compound	space group	case	functional	volume [Å³ per atom]
Al4N3P	No. 156	pressure: 3 GPa	r²SCAN+SOC	12.2
Br3IK2	No. 12	-	mBEEF	41.6
CaTe3Y2	No. 164	-	vdW-DF-C09	29.0
Cd3SSeTe	No. 156	-	GGA-PBEsol	28.8